Simulation summary

* orthorhombic La3VO6 (Cmc21): r²SCAN+U (remark: without scattering by spins) lattice thermal conductivity along a at 300 K by the Boltzmann equation in r2SCAN+U 2.54 W/(m K), lattice thermal conductivity along b at 300 K by the Boltzmann equation in r2SCAN+U 2.13 W/(m K), lattice thermal conductivity along c at 300 K by the Boltzmann equation in r2SCAN+U 3.36 W/(m K), lattice thermal conductivity in its best direction at 300 K by the Boltzmann equation in r2SCAN+U 3.36 W/(m K), mean lattice thermal conductivity with one isotope of each element at 300 K by the Boltzmann equation in r2SCAN+U 2.68 W/(m K)
* orthorhombic Ca2Cu3O5 (Cmmm): r²SCAN+U (remark: without scattering by spins) lattice thermal conductivity along a at 300 K by the Boltzmann equation in r2SCAN+U 7.84 W/(m K), lattice thermal conductivity along b at 300 K by the Boltzmann equation in r2SCAN+U 5.89 W/(m K), lattice thermal conductivity along c at 300 K by the Boltzmann equation in r2SCAN+U 5.27 W/(m K), lattice thermal conductivity in its best direction at 300 K by the Boltzmann equation in r2SCAN+U 7.84 W/(m K), mean lattice thermal conductivity with one isotope of each element at 300 K by the Boltzmann equation in r2SCAN+U 6.38 W/(m K)
* double perovskite Ca2FeWO6 (P21/c): r²SCAN+U (remark: without scattering by spins) lattice thermal conductivity along a at 300 K by the Boltzmann equation in r2SCAN+U 4.11 W/(m K), lattice thermal conductivity along b at 300 K by the Boltzmann equation in r2SCAN+U 3.83 W/(m K), lattice thermal conductivity along c at 300 K by the Boltzmann equation in r2SCAN+U 4.81 W/(m K), lattice thermal conductivity in its best direction at 300 K by the Boltzmann equation in r2SCAN+U 4.87 W/(m K), mean lattice thermal conductivity with one isotope of each element at 300 K by the Boltzmann equation in r2SCAN+U 4.25 W/(m K)
* tetragonal Cu2CdO4 (I41/a): r²SCAN+U lattice thermal conductivity along a at 300 K by the Boltzmann equation in r2SCAN+U 8.50 W/(m K), lattice thermal conductivity along b at 300 K by the Boltzmann equation in r2SCAN+U 8.50 W/(m K), lattice thermal conductivity along c at 300 K by the Boltzmann equation in r2SCAN+U 10.73 W/(m K), lattice thermal conductivity in its best direction at 300 K by the Boltzmann equation in r2SCAN+U 10.73 W/(m K), free path beyond which half of the heat is carried at 300 K by the Boltzmann equation in r2SCAN+U 49.3 nm, mean lattice thermal conductivity with one isotope of each element at 300 K by the Boltzmann equation in r2SCAN+U 9.36 W/(m K)
* monoclinic Na4NiRuO6 (C2): r²SCAN+U (remark: without scattering by spins) lattice thermal conductivity along a at 300 K by the Boltzmann equation in r2SCAN+U 4.42 W/(m K), lattice thermal conductivity along b at 300 K by the Boltzmann equation in r2SCAN+U 3.53 W/(m K), lattice thermal conductivity along c at 300 K by the Boltzmann equation in r2SCAN+U 3.25 W/(m K), lattice thermal conductivity in its best direction at 300 K by the Boltzmann equation in r2SCAN+U 4.49 W/(m K), mean lattice thermal conductivity with one isotope of each element at 300 K by the Boltzmann equation in r2SCAN+U 3.76 W/(m K)
* orthorhombic Ca2CuNi2V3O12 (Iba2): r²SCAN+U (remark: without scattering by spins) lattice thermal conductivity along a at 300 K by the Boltzmann equation in r2SCAN+U 1.87 W/(m K), lattice thermal conductivity along b at 300 K by the Boltzmann equation in r2SCAN+U 2.17 W/(m K), lattice thermal conductivity along c at 300 K by the Boltzmann equation in r2SCAN+U 1.88 W/(m K), lattice thermal conductivity in its best direction at 300 K by the Boltzmann equation in r2SCAN+U 2.17 W/(m K), mean lattice thermal conductivity with one isotope of each element at 300 K by the Boltzmann equation in r2SCAN+U 1.98 W/(m K)
* tetragonal Ba2MnO4 (I4/mmm): r²SCAN+U (remark: without scattering by spins) lattice thermal conductivity along a at 300 K by the Boltzmann equation in r2SCAN+U 7.44 W/(m K), lattice thermal conductivity along b at 300 K by the Boltzmann equation in r2SCAN+U 7.44 W/(m K), lattice thermal conductivity along c at 300 K by the Boltzmann equation in r2SCAN+U 2.98 W/(m K), lattice thermal conductivity in its best direction at 300 K by the Boltzmann equation in r2SCAN+U 7.44 W/(m K), mean lattice thermal conductivity with one isotope of each element at 300 K by the Boltzmann equation in r2SCAN+U 5.96 W/(m K)
* cubic Y2Ni2O7 (Fd-3m): r²SCAN+U lattice thermal conductivity along a at 300 K by the Boltzmann equation in r2SCAN+U 10.76 W/(m K), lattice thermal conductivity along b at 300 K by the Boltzmann equation in r2SCAN+U 10.76 W/(m K), lattice thermal conductivity along c at 300 K by the Boltzmann equation in r2SCAN+U 10.76 W/(m K), lattice thermal conductivity in its best direction at 300 K by the Boltzmann equation in r2SCAN+U 10.76 W/(m K), free path beyond which half of the heat is carried at 300 K by the Boltzmann equation in r2SCAN+U 84.5 nm, mean lattice thermal conductivity with one isotope of each element at 300 K by the Boltzmann equation in r2SCAN+U 10.83 W/(m K)
* BaSr2Y2Cu2PtO10 (Cm): r²SCAN+U (remark: without scattering by spins) lattice thermal conductivity along a at 300 K by the Boltzmann equation in r2SCAN+U 1.97 W/(m K), lattice thermal conductivity along b at 300 K by the Boltzmann equation in r2SCAN+U 2.58 W/(m K), lattice thermal conductivity along c at 300 K by the Boltzmann equation in r2SCAN+U 2.47 W/(m K), lattice thermal conductivity in its best direction at 300 K by the Boltzmann equation in r2SCAN+U 2.58 W/(m K), mean lattice thermal conductivity with one isotope of each element at 300 K by the Boltzmann equation in r2SCAN+U 2.29 W/(m K)
* orthorhombic Ni5O8 (Imm2): r²SCAN+U (remark: without scattering by spins) lattice thermal conductivity along a at 300 K by the Boltzmann equation in r2SCAN+U 14.50 W/(m K), lattice thermal conductivity along b at 300 K by the Boltzmann equation in r2SCAN+U 8.57 W/(m K), lattice thermal conductivity along c at 300 K by the Boltzmann equation in r2SCAN+U 9.00 W/(m K), lattice thermal conductivity in its best direction at 300 K by the Boltzmann equation in r2SCAN+U 14.50 W/(m K), mean lattice thermal conductivity with one isotope of each element at 300 K by the Boltzmann equation in r2SCAN+U 10.83 W/(m K)
* rhombohedral MnPdPt2O6 (R3): r²SCAN+U (remark: without scattering by spins) lattice thermal conductivity along a at 300 K by the Boltzmann equation in r2SCAN+U 17.45 W/(m K), lattice thermal conductivity along b at 300 K by the Boltzmann equation in r2SCAN+U 17.45 W/(m K), lattice thermal conductivity along c at 300 K by the Boltzmann equation in r2SCAN+U 9.60 W/(m K), lattice thermal conductivity in its best direction at 300 K by the Boltzmann equation in r2SCAN+U 17.45 W/(m K), mean lattice thermal conductivity with one isotope of each element at 300 K by the Boltzmann equation in r2SCAN+U 14.97 W/(m K)
* monoclinic Na3AgCu4O8 (P2/m): r²SCAN+U lattice thermal conductivity along a at 300 K by the Boltzmann equation in r2SCAN+U 3.00 W/(m K), lattice thermal conductivity along b at 300 K by the Boltzmann equation in r2SCAN+U 15.37 W/(m K), lattice thermal conductivity along c at 300 K by the Boltzmann equation in r2SCAN+U 4.25 W/(m K), lattice thermal conductivity in its best direction at 300 K by the Boltzmann equation in r2SCAN+U 15.37 W/(m K), free path beyond which half of the heat is carried at 300 K by the Boltzmann equation in r2SCAN+U 12.9 nm, mean lattice thermal conductivity with one isotope of each element at 300 K by the Boltzmann equation in r2SCAN+U 7.82 W/(m K)
* orthorhombic KCuO2 (Immm): r²SCAN+U lattice thermal conductivity along a at 300 K by the Boltzmann equation in r2SCAN+U 2.12 W/(m K), lattice thermal conductivity along b at 300 K by the Boltzmann equation in r2SCAN+U 3.11 W/(m K), lattice thermal conductivity along c at 300 K by the Boltzmann equation in r2SCAN+U 12.48 W/(m K), lattice thermal conductivity in its best direction at 300 K by the Boltzmann equation in r2SCAN+U 12.48 W/(m K), free path beyond which half of the heat is carried at 300 K by the Boltzmann equation in r2SCAN+U 7.6 nm, mean lattice thermal conductivity with one isotope of each element at 300 K by the Boltzmann equation in r2SCAN+U 5.97 W/(m K)
* Sr3LaAgMn2O9 (P3): r²SCAN+U (remark: without scattering by spins) lattice thermal conductivity along a at 300 K by the Boltzmann equation in r2SCAN+U 1.70 W/(m K), lattice thermal conductivity along b at 300 K by the Boltzmann equation in r2SCAN+U 1.70 W/(m K), lattice thermal conductivity along c at 300 K by the Boltzmann equation in r2SCAN+U 2.46 W/(m K), lattice thermal conductivity in its best direction at 300 K by the Boltzmann equation in r2SCAN+U 2.46 W/(m K), mean lattice thermal conductivity with one isotope of each element at 300 K by the Boltzmann equation in r2SCAN+U 1.96 W/(m K)
* monoclinic Pt2TiO6 (C2/m): r²SCAN+U lattice thermal conductivity along a at 300 K by the Boltzmann equation in r2SCAN+U 22.04 W/(m K), lattice thermal conductivity along b at 300 K by the Boltzmann equation in r2SCAN+U 58.45 W/(m K), lattice thermal conductivity along c at 300 K by the Boltzmann equation in r2SCAN+U 13.60 W/(m K), lattice thermal conductivity in its best direction at 300 K by the Boltzmann equation in r2SCAN+U 58.45 W/(m K), free path beyond which half of the heat is carried at 300 K by the Boltzmann equation in r2SCAN+U 102.0 nm, mean lattice thermal conductivity with one isotope of each element at 300 K by the Boltzmann equation in r2SCAN+U 31.45 W/(m K)
* Ag3Cu8AuO6 (P-1): r²SCAN+U lattice thermal conductivity along a at 300 K by the Boltzmann equation in r2SCAN+U 1.76 W/(m K), lattice thermal conductivity along b at 300 K by the Boltzmann equation in r2SCAN+U 1.62 W/(m K), lattice thermal conductivity along c at 300 K by the Boltzmann equation in r2SCAN+U 1.66 W/(m K), lattice thermal conductivity in its best direction at 300 K by the Boltzmann equation in r2SCAN+U 1.96 W/(m K), free path beyond which half of the heat is carried at 300 K by the Boltzmann equation in r2SCAN+U 4.3 nm, mean lattice thermal conductivity with one isotope of each element at 300 K by the Boltzmann equation in r2SCAN+U 1.63 W/(m K)
* tetragonal Ca2AgNi2V2O8(AsO4) (I41/acd): r²SCAN+U (remark: without scattering by spins) lattice thermal conductivity along a at 300 K by the Boltzmann equation in r2SCAN+U 2.88 W/(m K), lattice thermal conductivity along b at 300 K by the Boltzmann equation in r2SCAN+U 2.88 W/(m K), lattice thermal conductivity along c at 300 K by the Boltzmann equation in r2SCAN+U 2.95 W/(m K), lattice thermal conductivity in its best direction at 300 K by the Boltzmann equation in r2SCAN+U 2.95 W/(m K), mean lattice thermal conductivity with one isotope of each element at 300 K by the Boltzmann equation in r2SCAN+U 2.91 W/(m K)
* triclinic BiMnGaO5 (P-1): r²SCAN+U (remark: without scattering by spins) lattice thermal conductivity along a at 300 K by the Boltzmann equation in r2SCAN+U 3.44 W/(m K), lattice thermal conductivity along b at 300 K by the Boltzmann equation in r2SCAN+U 3.33 W/(m K), lattice thermal conductivity along c at 300 K by the Boltzmann equation in r2SCAN+U 3.59 W/(m K), lattice thermal conductivity in its best direction at 300 K by the Boltzmann equation in r2SCAN+U 3.84 W/(m K), mean lattice thermal conductivity with one isotope of each element at 300 K by the Boltzmann equation in r2SCAN+U 3.43 W/(m K)
* monoclinic NbV3O4(PO4)4 (Pm): r²SCAN+U lattice thermal conductivity along a at 300 K by the Boltzmann equation in r2SCAN+U 2.98 W/(m K), lattice thermal conductivity along b at 300 K by the Boltzmann equation in r2SCAN+U 6.99 W/(m K), lattice thermal conductivity along c at 300 K by the Boltzmann equation in r2SCAN+U 2.84 W/(m K), lattice thermal conductivity in its best direction at 300 K by the Boltzmann equation in r2SCAN+U 6.99 W/(m K), free path beyond which half of the heat is carried at 300 K by the Boltzmann equation in r2SCAN+U 18.1 nm, mean lattice thermal conductivity with one isotope of each element at 300 K by the Boltzmann equation in r2SCAN+U 4.27 W/(m K)
* rhombohedral CuBe4CoO6 (R3m): r²SCAN+U lattice thermal conductivity along a at 300 K by the Boltzmann equation in r2SCAN+U 157.45 W/(m K), lattice thermal conductivity along b at 300 K by the Boltzmann equation in r2SCAN+U 157.45 W/(m K), lattice thermal conductivity along c at 300 K by the Boltzmann equation in r2SCAN+U 32.33 W/(m K), lattice thermal conductivity in its best direction at 300 K by the Boltzmann equation in r2SCAN+U 157.45 W/(m K), free path beyond which half of the heat is carried at 300 K by the Boltzmann equation in r2SCAN+U 70.8 nm, mean lattice thermal conductivity with one isotope of each element at 300 K by the Boltzmann equation in r2SCAN+U 119.61 W/(m K)
* O1-NiO2 (P-3m1): r²SCAN+U+rVV10 lattice thermal conductivity along a at 300 K by the Boltzmann equation in r2SCAN+U 416.44 W/(m K), lattice thermal conductivity along b at 300 K by the Boltzmann equation in r2SCAN+U 416.44 W/(m K), lattice thermal conductivity along c at 300 K by the Boltzmann equation in r2SCAN+U 5.38 W/(m K), share of the heat-carrying phonons' scattering that is by four-phonon collisions at 300 K by the Boltzmann equation in r2SCAN+U 2.7 %, free path beyond which half of the heat is carried at 300 K by the Boltzmann equation in r2SCAN+U 199.5 nm, mean lattice thermal conductivity with one isotope of each element at 300 K by the Boltzmann equation in r2SCAN+U 340.46 W/(m K)
* orthorhombic CdZn3Ni4Pd2Pt2O16 (Pmm2): r²SCAN+U (remark: without scattering by spins) lattice thermal conductivity along a at 300 K by the Boltzmann equation in r2SCAN+U 19.62 W/(m K), lattice thermal conductivity along b at 300 K by the Boltzmann equation in r2SCAN+U 12.55 W/(m K), lattice thermal conductivity along c at 300 K by the Boltzmann equation in r2SCAN+U 12.12 W/(m K), lattice thermal conductivity in its best direction at 300 K by the Boltzmann equation in r2SCAN+U 19.62 W/(m K), mean lattice thermal conductivity with one isotope of each element at 300 K by the Boltzmann equation in r2SCAN+U 15.08 W/(m K)
* orthorhombic Na2PbNiO4 (Pbcm): r²SCAN+U (remark: without scattering by spins) lattice thermal conductivity along a at 300 K by the Boltzmann equation in r2SCAN+U 4.26 W/(m K), lattice thermal conductivity along b at 300 K by the Boltzmann equation in r2SCAN+U 4.67 W/(m K), lattice thermal conductivity along c at 300 K by the Boltzmann equation in r2SCAN+U 3.22 W/(m K), lattice thermal conductivity in its best direction at 300 K by the Boltzmann equation in r2SCAN+U 4.67 W/(m K), mean lattice thermal conductivity with one isotope of each element at 300 K by the Boltzmann equation in r2SCAN+U 4.08 W/(m K)
* monoclinic BaCu14O8 (C2/c): r²SCAN+U lattice thermal conductivity along a at 300 K by the Boltzmann equation in r2SCAN+U 0.64 W/(m K), lattice thermal conductivity along b at 300 K by the Boltzmann equation in r2SCAN+U 0.77 W/(m K), lattice thermal conductivity along c at 300 K by the Boltzmann equation in r2SCAN+U 0.91 W/(m K), lattice thermal conductivity in its best direction at 300 K by the Boltzmann equation in r2SCAN+U 0.91 W/(m K), free path beyond which half of the heat is carried at 300 K by the Boltzmann equation in r2SCAN+U 2.5 nm, mean lattice thermal conductivity with one isotope of each element at 300 K by the Boltzmann equation in r2SCAN+U 0.77 W/(m K)